Calculated properties

formula	space group	experiment	functional	result
PmBN2	R-3c, rhombohedral	-	r2SCAN shifted to the HSE06 gap	refractive index in the long-wavelength limit 2.38; high-frequency dielectric constant 5.66; refractive index at 589 nm 2.47; birefringence in the long-wavelength limit 0.083; Δn at 589 nm 0.088; V-number 20
TlBiSe2	R-3m	-	r2SCAN+rVV10 shifted to the HSE06 gap	refractive index in the long-wavelength limit 4.08; high-frequency dielectric constant 16.7; refractive index at 589 nm 5.29; birefringence in the long-wavelength limit 0.087; Δn at 589 nm 0.293; photon energy at which the direct absorption coefficient reaches 1 μm⁻¹ 0.99 eV
Ca2Al2SiO7	P-421m	refractive index = 1.669 (gehlenite, at 589 nm), size of the birefringence = 0.011 (gehlenite, at 589 nm, approximate value)	r2SCAN shifted to the HSE06 gap	refractive index in the long-wavelength limit 1.66; high-frequency dielectric constant 2.75; refractive index at 589 nm 1.67; birefringence in the long-wavelength limit 0.007; Δn at 589 nm 0.008; V-number 61
CaAg2O4	Pbcm, orthorhombic	-	r2SCAN shifted to the HSE06 gap	refractive index in the long-wavelength limit 2.63; high-frequency dielectric constant 6.91; refractive index at 589 nm 3.00; birefringence in the long-wavelength limit 0.633; Δn at 589 nm 0.890; photon energy at which the direct absorption coefficient reaches 1 μm⁻¹ 2.43 eV
SmGdO2Se	P3m1, trigonal	-	r2SCAN shifted to the HSE06 gap	refractive index in the long-wavelength limit 2.26; high-frequency dielectric constant 5.09; refractive index at 589 nm 2.33; birefringence in the long-wavelength limit 0.038; Δn at 589 nm 0.039; V-number 23
Cd2ZnPuO6	R3, rhombohedral	-	r2SCAN shifted to the HSE06 gap	refractive index in the long-wavelength limit 2.26; high-frequency dielectric constant 5.10; refractive index at 589 nm 2.37; birefringence in the long-wavelength limit 0.066; Δn at 589 nm 0.090; photon energy at which the direct absorption coefficient reaches 1 μm⁻¹ 2.60 eV
Li3Rh3GeO8	R-3m	-	r2SCAN shifted to the HSE06 gap	refractive index in the long-wavelength limit 2.24; high-frequency dielectric constant 5.00; refractive index at 589 nm 2.32; birefringence in the long-wavelength limit 0.286; Δn at 589 nm 0.329; V-number 18
TiS2I2	C2/m, monoclinic	-	r2SCAN shifted to the HSE06 gap+SOC	refractive index in the long-wavelength limit 2.67; high-frequency dielectric constant 7.12; refractive index at 589 nm 2.77; birefringence in the long-wavelength limit 0.245; Δn at 589 nm 0.381; photon energy at which the direct absorption coefficient reaches 1 μm⁻¹ 1.50 eV
SrCu(OH)4·H2O	P2/c, monoclinic	-	r2SCAN shifted to the HSE06 gap	refractive index in the long-wavelength limit 1.59; high-frequency dielectric constant 2.52; refractive index at 589 nm 1.60; birefringence in the long-wavelength limit 0.053; Δn at 589 nm 0.060; V-number 53
Rb2ReO4	C2/m	-	r2SCAN shifted to the HSE06 gap	refractive index in the long-wavelength limit 1.77; high-frequency dielectric constant 3.12; refractive index at 589 nm 1.83; birefringence in the long-wavelength limit 0.087; Δn at 589 nm 0.091; photon energy at which the direct absorption coefficient reaches 1 μm⁻¹ 2.46 eV
BaCaLaBiO6	P4_2/nnm, tetragonal	-	r2SCAN shifted to the HSE06 gap	refractive index in the long-wavelength limit 2.02; high-frequency dielectric constant 4.06; refractive index at 589 nm 2.07; birefringence in the long-wavelength limit 0.035; Δn at 589 nm 0.038; V-number 27
AgSnAsTe3	P2_1/m, monoclinic	-	r2SCAN+rVV10 shifted to the HSE06 gap	refractive index in the long-wavelength limit 5.35; high-frequency dielectric constant 28.7; refractive index at 589 nm 4.26; birefringence in the long-wavelength limit 1.636; Δn at 589 nm 0.857; photon energy at which the direct absorption coefficient reaches 1 μm⁻¹ 1.01 eV